With r²SCAN, we obtain for Pt2 Sc1 Si1 (space group Pnma) an atomic volume of 16 Å^3/atom.
Calculations on YFe4Al4Si4 (space group I4/mmm) with r²SCAN yield a ΔEf of -0.3 eV/atom.